Simulation summary

CH3CC(O)CHC* → CH3C* + CCHCO* on Ru(0001) | optB88-vdW//rev-vdW-DF2 (remark: the same calculation in rev-vdW-DF2 missed its lab check) | transition-state energy relative to the adsorbed reactant 0.38 eV
CH2C(O)CHCCH(ads) → CH2CCHCCH(ads) + O(ads) on the Mo(110) surface | RPBE//rev-vdW-DF2 | transition-state energy relative to the adsorbed reactant 0.84 eV